First-principles data

r2SCAN ΔSCF run on amorphous Ga-Zn-O with Ga:Zn = 1:2, O atom (neighbours Ga at 1.85 Å (which has 4 O), Ga at 1.91 Å (3 O), Zn at 1.94 Å (4 O); 3.21 Å from the defect) at an O vacancy (charge 0; the missing O was bonded to 3 Ga; nearest metals Ga at 1.4 Å, Ga at 1.7 Å, Ga at 2.4 Å, Zn at 3.4 Å and Zn at 3.7 Å) (remark: not checked against measurements; a learned potential made the glass; includes a lasting rearrangement of the glass) finished: XPS chemical shift ΔEb of the O 1s level relative to its mean in the defect-free film = 0.03 eV
r2SCAN ΔSCF run on amorphous In-Ga-O with In:Ga = 2:1, O atom (neighbours Ga at 1.90 Å (which has 3 O), In at 2.19 Å (6 O), In at 2.30 Å (6 O), In at 2.34 Å (5 O); 2.59 Å from the defect) at an O vacancy holding one H (charge +1; as H on metal; the missing O was bonded to 2 In and 1 Ga; nearest metals Ga at 1.9 Å, In at 2.1 Å, In at 2.2 Å, In at 3.4 Å and In at 3.6 Å) (remark: not checked against measurements; a learned potential made the glass; without the cell's charged background, about 0.2 eV higher per unit of positive charge) finished: XPS chemical shift ΔEb of the O 1s level relative to its mean in the defect-free film = 0.59 eV
r2SCAN ΔSCF on HSE06 geometries run on HfO2/SiO2 bilayer on (001)-oriented Si0.5Ge0.5 epitaxially strained to the Si lattice, O atom (bonded to 2 Si at 1.65 to 1.66 Å with an angle of 139°; 2.6 Å from the defect's centre; 2.9 Å into the amorphous SiO2 from the Si0.5Ge0.5/SiO2 interface at the channel's upper face) at an O vacancy (charge 0; 2.3 Å into the amorphous SiO2 from the Si0.5Ge0.5/SiO2 interface at the channel's upper face) in a stack (remark: atoms' shifts narrowly missed their lab check; one small model of the interface; the alloy is an ordered stand-in) finished: ΔBE of O 1s (reference: mean line inside the a-SiO2 on top of the channel, defect absent) = -0.41 eV
PBEsol ΔSCF on r2SCAN+rVV10 geometries run on hydroxyl-covered monoclinic ZrO2(-111) with a bridging OH density of 4.5 × 10¹⁴ cm⁻², O atom (bonded to C and Si) of intact adsorbed Si(OEt)4, coverage 0.75 × 10¹⁴ cm⁻² (remark: not checked against measurements; a bond of the surface opens) finished: O 1s CLS (ref. O bonded to C and Si in Si(OEt)4 gas) = -0.78 eV
r2SCAN ΔSCF on HSE06+D3(BJ) geometries run on amorphous HfO2 on monolayer MoS2, O atom (bonded to 3 Hf at 2.02 to 2.21 Å; 2.2 Å from the defect's centre; 4.1 Å into the amorphous HfO2 from the interface) at an O vacancy (charge +2; 3.1 Å into the amorphous HfO2 from the interface) in a stack (remark: atoms' shifts narrowly missed their lab check; one small model of the interface) finished: O 1s core-level shift relative to the same atom in the defect-free structure = 0.87 eV
HSE06 ΔSCF on r2SCAN+rVV10 geometries run on bare h-La2O3(0001), surface O atom (bonded to O and 3 La; 1.5 Å below the adsorbate-free surface's top heavy atom) beside reacted XeF2 (split into Xe (on La) and 2 × F (on La)), coverage 0.83 × 10¹⁴ cm⁻² (remark: its lab check passed, but had no case like this; the substrate's O line converged slowly; other products may be lower; a little less sure, as it converged slowly) finished: EB(O 1s) − EB(substrate O 1s) = 3.08 eV
r2SCAN ΔSCF run on In-Ga-Zn oxide (amorphous, 2:1:1 metal atomic ratio), O atom (neighbours Ga at 1.93 Å (which has 4 O), Zn at 1.95 Å (4 O), In at 2.14 Å (6 O); 2.53 Å from the defect) at an O vacancy holding one H (charge -1; as H on metal; the missing O was bonded to 1 In, 1 Ga and 1 Zn; nearest metals Zn at 1.5 Å, Ga at 1.8 Å, In at 2.0 Å, Ga at 2.7 Å and Zn at 3.5 Å) (remark: not checked against measurements; a learned potential made the glass; the structure isn't a minimum in HSE06; it may ionize in a larger cell; metals trap two of the electrons, and in HSE06 such forms are almost never as stable as charge +1; without the cell's charged background, about 0.2 eV higher per unit of positive charge) finished: XPS chemical shift ΔEb of the O 1s level relative to its mean in the defect-free film = -0.62 eV
HSE06 ΔSCF on r2SCAN geometries run on beta-Ga2O3 in C2/m, #12, gallium-site platinum, charge +1, on the Ga site with 6 O at 1.94 to 2.07 Å, atom: O with 2 Ga at 1.86 to 1.97 Å and 1 Pt at 2.01 Å, 2.0 Å from the defect (remark: such values missed their lab check) finished: ΔEB(O 1s) relative to the same site in the perfect lattice = 0.82 eV, O 1s binding energy minus its site-averaged value in the defect-free lattice = 0.59 eV
PBEsol ΔSCF on HSE06 geometries run on HfO2-on-silicon system with (001) substrate orientation, O atom (bonded to 1 Si at 1.64 Å and 1 Hf at 2.07 Å with an angle of 136°; 4.1 Å from the defect's centre; 0.9 Å into the amorphous HfO2 from the interface) at a Si dangling bond (backed by two Si and one O) with added OH (charge 0; 0.4 Å into the amorphous HfO2 from the interface) in a stack (remark: atoms' shifts narrowly missed their lab check; one small model of the interface) finished: O 1s core-level shift with respect to the mean binding energy in the interior of a-HfO2 without the defect = 0.31 eV, O 1s ΔBE (initial-state part, ref. mean BE inside a-HfO2 without the defect) = 0.41 eV, final-state term in ΔEB(O 1s), taking the interior mean of the defect-free amorphous HfO2 as zero = -0.10 eV
r2SCAN ΔSCF run on TiN(001)/a-Al2O3/TiN(001) MIM structure with 5.2 added oxygen atoms per nm², O atom (bonded to 1 Si at 1.71 Å and 2 Al at 2.00 Å; bonded to the added Si; 3.8 Å into the amorphous Al2O3 from the electrode's outer plane) at Si on Al's site (2.2 Å into the amorphous Al2O3 from the electrode's outer plane) in a stack (remark: atoms' shifts narrowly missed their lab check; one small model of the interface; the stack has a lower, rebuilt form; the shift's zero is unsure by a few tenths of an eV) finished: O 1s core-level shift relative to the mean binding energy 3 to 5.5 Å from the metal in defect-free amorphous Al2O3 = -0.04 eV
HSE06 ΔSCF on r2SCAN geometries run on In-Ga-Zn oxide (amorphous, 1:4:1 metal atomic ratio), O atom (of a hydroxyl; neighbours Ga at 1.97 Å (which has 4 O), Ga at 1.97 Å (5 O); H at 0.983 Å; 0.98 Å from the defect) at interstitial H (charge +1; as a hydroxyl; nearest metals Ga at 2.4 Å, Ga at 2.4 Å, Ga at 2.7 Å, In at 3.1 Å and Ga at 3.1 Å) (remark: a learned potential made the glass; without the cell's charged background, about 0.2 eV higher per unit of positive charge) finished: XPS chemical shift ΔEb of the O 1s level relative to its mean in the defect-free film = 1.53 eV
r2SCAN ΔSCF run on amorphous In-Ga-O with In:Ga = 3:1, O atom (of a hydroxyl; neighbours In at 2.13 Å (which has 6 O), Ga at 2.20 Å (5 O), In at 2.25 Å (6 O); H at 0.974 Å; 0.97 Å from the defect) at interstitial H (charge +1; as a hydroxyl; nearest metals Ga at 2.2 Å, In at 2.6 Å, In at 2.6 Å, In at 2.7 Å and In at 2.7 Å) (remark: a learned potential made the glass; without the cell's charged background, about 0.2 eV higher per unit of positive charge) finished: XPS chemical shift ΔEb of the O 1s level relative to its mean in the defect-free film = 1.81 eV
HSE06 ΔSCF run on amorphous HfO2 on amorphous In3GaZn2O8, O atom (bonded to 1 Ga at 1.84 Å and 2 Hf at 2.07 to 2.25 Å; 2.6 Å from the defect's centre; 0.7 Å into the amorphous HfO2 from the interface) at an O vacancy (charge +2; 0.5 Å into the amorphous In3GaZn2O8 from the interface) in a stack (remark: atoms' shifts narrowly missed their lab check; one small model of the interface; includes a wider rearrangement of the stack) finished: O 1s core-level shift with respect to the mean binding energy in the interior of a-HfO2 without the defect = 0.86 eV
r2SCAN ΔSCF on HSE06 geometries run on Hf0.5Zr0.5O2 (orthorhombic, (100) orientation) on SiO2 (amorphous), O atom (bonded to 2 Hf at 2.07 to 2.32 Å and 2 Zr at 2.10 to 2.28 Å; 2.5 Å from the defect's centre; 5.4 Å into the orthorhombic Hf0.5Zr0.5O2 from the interface) at an O vacancy (charge 0; 4.5 Å into the orthorhombic Hf0.5Zr0.5O2 from the interface) in a stack (remark: atoms' shifts narrowly missed their lab check; one small model of the interface; the alloy is an ordered stand-in) finished: O 1s core-level shift relative to the same atom in the defect-free structure = 0.02 eV
RPBE ΔSCF on r2SCAN+rVV10 geometries run on pristine Cu(111), O atom (in C6H5CoO; bonded to C) of the adsorbed product of the step CoCp(CO)2 → Co(C5H5)(CO)* + CO*, coverage 1.14 × 10¹⁴ cm⁻² (remark: not checked against measurements; not fully relaxed in its magnetic state; the product may have lower forms) finished: ΔEB(O 1s) + Φ(adsorbate-free surface), relative to gaseous (C5H5)Co(CO)2, O bonded to C = -2.72 eV
HSE06 ΔSCF on r2SCAN geometries run on amorphous Ga-Zn-O with Ga:Zn = 5:1, O atom (neighbours Ga at 1.83 Å (which has 4 O), Ga at 1.87 Å (5 O), Ga at 1.88 Å (4 O)), non-defective cell, melt-quench realization 4 (remark: not checked against measurements; a learned potential made the glass) finished: XPS chemical shift ΔEb of the O 1s level relative to its mean in the defect-free film = 0.45 eV
PBEsol ΔSCF on r2SCAN geometries run on w-AlN, oxygen–hafnium defect pair (O_N–Hf_Al), charge 0, atom: O with 3 Al at 1.79 to 2.03 Å and 1 Hf at 2.11 Å, part of the defect (remark: such values missed their lab check) finished: O 1s core-level shift with respect to O_N in the +1 charge state = -2.09 eV
PBEsol ΔSCF on r2SCAN+rVV10 geometries run on clean rutile TiO2(110), O atom (in C2H3O2; bonded to C, and to Ti of the surface; one of 2 alike) of reacted acetic acid (split into C2H3O2 (on Ti) and H (on O)), coverage 0.87 × 10¹⁴ cm⁻² (remark: not checked against measurements; other products may be lower) finished: O 1s core-level shift (CLS) from the line of O bound to C in gas-phase AcOH = -0.40 eV
HSE06 ΔSCF on r2SCAN geometries run on rutile GeO2 in P42/mnm, Pd on Ge's site, charge 0, atom: O with 2 Ge at 1.86 to 1.89 Å and 1 Pd at 1.96 Å, 2.0 Å from the defect (remark: such values missed their lab check) finished: O 1s core-level binding energy shift from the defect-free crystal = -0.16 eV
r2SCAN ΔSCF run on amorphous In-Zn oxide (In:Zn = 1:5), O atom (neighbours Zn at 1.90 Å (which has 4 O), Zn at 1.95 Å (4 O), In at 2.06 Å (5 O); 2.81 Å from the defect) at an O vacancy holding two H (charge 0; as two H on metals; the missing O was bonded to 4 Zn; nearest metals Zn at 1.9 Å, Zn at 1.9 Å, Zn at 2.3 Å, Zn at 2.4 Å and Zn at 3.1 Å) (remark: not checked against measurements; a learned potential made the glass) finished: XPS chemical shift ΔEb of the O 1s level relative to its mean in the defect-free film = -0.67 eV
r2SCAN ΔSCF run on amorphous InGaZnO4, O atom (neighbours Ga at 1.84 Å (which has 4 O), Zn at 2.02 Å (4 O), In at 2.11 Å (5 O); 3.22 Å from the defect) at an O vacancy (charge +2; the missing O was bonded to 4 Zn; nearest metals Zn at 2.3 Å, Zn at 2.4 Å, Zn at 2.4 Å, Zn at 3.3 Å and Zn at 3.4 Å) (remark: not checked against measurements; a learned potential made the glass; without the cell's charged background, about 0.2 eV higher per unit of positive charge) finished: XPS chemical shift ΔEb of the O 1s level relative to its mean in the defect-free film = -0.10 eV
PBEsol ΔSCF on HSE06 geometries run on amorphous Al2O3 on amorphous InGaZn4O7, O atom (bonded to 3 Zn at 1.88 to 2.00 Å and 1 Sn at 2.24 Å; bonded to the added Sn; 6.1 Å into the amorphous InGaZn4O7 from the other interface) at Sn on Zn's site with added H (charge +1; 6.2 Å into the amorphous InGaZn4O7 from the interface) in a stack (remark: atoms' shifts narrowly missed their lab check; one small model of the interface; includes a wider rearrangement of the stack) finished: O 1s core-level shift with respect to the mean binding energy in the interior of a-InGaZn4O7 without the defect = 0.64 eV, O 1s ΔBE (initial-state part, ref. mean BE inside a-InGaZn4O7 without the defect) = 0.73 eV, final-state term in ΔEB(O 1s), taking the interior mean of the defect-free amorphous InGaZn4O7 as zero = -0.09 eV
r2SCAN ΔSCF on HSE06 geometries run on a-Al2O3 on a-InGa3Zn2O8, O atom (bonded to 1 Al at 1.76 Å, 1 Zn at 2.00 Å and 1 In at 2.11 Å; 2.4 Å from the defect's centre; 1.8 Å into the amorphous InGa3Zn2O8 from the interface) at N on O's site with added H (charge +4; spin moment 2 μB; 0.4 Å into the amorphous InGa3Zn2O8 from the interface) in a stack (remark: atoms' shifts narrowly missed their lab check; one small model of the interface; the mean of any spin-split line; includes a wider rearrangement of the stack; an unsure alignment) finished: O 1s core-level shift with respect to the mean binding energy in the interior of a-InGa3Zn2O8 without the defect = 0.05 eV
PBEsol ΔSCF on HSE06 geometries run on amorphous ZrO2 on amorphous Al2O3, O atom (bonded to 4 Zr at 2.06 to 2.38 Å; 3.3 Å from the defect's centre; 2.6 Å into the amorphous ZrO2 from the interface) at interstitial H (charge +1; 2.4 Å into the amorphous ZrO2 from the interface) in a stack (remark: atoms' shifts narrowly missed their lab check; one small model of the interface) finished: O 1s core-level shift with respect to the mean binding energy in the interior of a-ZrO2 without the defect = 0.85 eV, O 1s ΔBE (initial-state part, ref. mean BE inside a-ZrO2 without the defect) = 0.74 eV, final-state term in ΔEB(O 1s), taking the interior mean of the defect-free amorphous ZrO2 as zero = 0.11 eV
HSE06 ΔSCF on r2SCAN geometries run on monoclinic HfO2, lithium–zirconium defect pair (Li_i–Zr_Hf), charge +1, atom: O with 1 Li at 1.81 Å, 2 Hf at 2.11 Å and 1 Zr at 2.18 Å, 1.8 Å from the defect (remark: such values missed their lab check) finished: ΔEB(O 1s) relative to the same site in the perfect lattice = 0.45 eV, O 1s binding energy minus its site-averaged value in the defect-free lattice = 0.19 eV
r2SCAN ΔSCF run on orthorhombic Hf0.5Zr0.5O2 between TiN(111) electrodes with 5.6 more O per nm², O atom (bonded to 2 Hf at 2.11 to 2.33 Å, 1 Zr at 2.21 Å and 1 La at 2.36 Å; bonded to the added La; 4.1 Å into the orthorhombic Hf0.5Zr0.5O2 from the electrode's outer plane that the polarization points away from) at La on Zr's site (2.9 Å into the orthorhombic Hf0.5Zr0.5O2 from the electrode's outer plane that the polarization points away from) in a stack (remark: atoms' shifts narrowly missed their lab check; one small model of the interface; the oxide has a head-to-head domain wall) finished: O 1s core-level shift relative to the same atom in the defect-free structure = -0.36 eV
PBEsol ΔSCF on HSE06 geometries run on a-SiO2 on a-InGaZnO4, O atom (bonded to 1 H at 0.96 Å, 2 Zn at 2.07 to 2.16 Å and 1 In at 2.32 Å; bonded to the added H; 2.7 Å into the amorphous InGaZnO4 from the interface) at an O vacancy with added H (charge +3; 3.0 Å into the amorphous InGaZnO4 from the interface) in a stack (remark: atoms' shifts narrowly missed their lab check; one small model of the interface; includes a wider rearrangement of the stack; an unsure alignment; atoms move off their sites; the passivant doesn't stay bonded at the defect) finished: O 1s core-level shift with respect to the mean binding energy in the interior of a-InGaZnO4 without the defect = 1.77 eV, O 1s ΔBE (initial-state part, ref. mean BE inside a-InGaZnO4 without the defect) = 1.10 eV, final-state term in ΔEB(O 1s), taking the interior mean of the defect-free amorphous InGaZnO4 as zero = 0.67 eV
PBEsol ΔSCF on HSE06 geometries run on monoclinic HfO2(001)/amorphous SiO2 stack, O atom (bonded to 1 Si at 1.69 Å and 2 Hf at 2.14 to 2.19 Å; 2.7 Å from the defect's centre; 0.1 Å into the monoclinic HfO2 from the interface) at an O vacancy with added N (charge -1; 0.3 Å into the monoclinic HfO2 from the interface) in a stack (remark: atoms' shifts narrowly missed their lab check; one small model of the interface) finished: O 1s core-level shift relative to the mean binding energy inside the defect-free monoclinic HfO2 = 0.49 eV, initial-state O 1s binding-energy shift with respect to the mean peak position inside the monoclinic HfO2 without the defect = -0.01 eV, core-hole screening contribution to the O 1s binding energy shift, referenced to the average over interior sites of defect-free m-HfO2 = 0.50 eV
PBEsol ΔSCF on r2SCAN geometries run on BN in F-43m, O on N's site next to S on N's site, charge 0, atom: O with 3 B at 1.46 to 1.58 Å, part of the defect (remark: such values missed their lab check) finished: O 1s core-level shift with respect to O_N in the +1 charge state = -2.40 eV
r2SCAN ΔSCF on HSE06+D3(BJ) geometries run on a-HfO2 on monolayer WS2, O atom (bonded to 2 Hf at 1.93 to 1.96 Å with an angle of 139°; 3.7 Å from the defect's centre; 6.6 Å into the amorphous HfO2 from the other interface) at an O vacancy (charge 0; 6.2 Å into the amorphous HfO2 from the interface) in a stack (remark: atoms' shifts narrowly missed their lab check; one small model of the interface) finished: O 1s core-level shift with respect to the mean binding energy in the interior of a-HfO2 without the defect = -0.59 eV
r2SCAN ΔSCF run on amorphous In-Ga-Zn oxide (In:Ga:Zn = 1:3:6), O atom (neighbours Ga at 1.83 Å (which has 4 O), Zn at 1.93 Å (4 O), Zn at 1.93 Å (4 O)), defect-free, quenched sample 7 (remark: not checked against measurements; a learned potential made the glass) finished: XPS chemical shift ΔEb of the O 1s level relative to its mean in the defect-free film = -0.07 eV
PBEsol ΔSCF on r2SCAN+rVV10 geometries run on pristine Mo(110), O atom (bonded to S, and to 2 Mo of the surface; one of 2 alike) of intact adsorbed SO2, coverage 0.89 × 10¹⁴ cm⁻² (remark: not checked against measurements; at best metastable, as a reacted form is lower) finished: O 1s binding energy shift relative to O bonded to S in gas-phase SO2 (work function of the adsorbate-free surface added) = -4.02 eV